Calculated properties

r²SCAN molecular dynamics predicts that one impact of a neutral 25 eV Ar atom on chlorinated monoclinic HfO2(-111), with 2.3 terminal Cl and 6.9 bridging Cl per nm² (incident along the normal, on a line that passes 0.48 Å from Cl 1.1 Å above the top and 1.72 Å from Hf 0.6 Å below the top, slab at 0 K) (remark: not checked against measurements; one trajectory, not a mean) has a number of substrate bonds left broken of 0.00.